Q: What does DFT (r2SCAN) give for an O atom (bonded to 2 In and 1 Ga at 1.85 to 2.11 Å) in amorphous In-Ga-Zn oxide (In:Ga:Zn = 1:1:2) (defect-free, quenched sample 7) (remark: such values missed their lab check; a learned potential made the glass)?
A: The C_Q(¹⁷O) is 5.29 MHz and the electric field gradient asymmetry parameter is 0.41.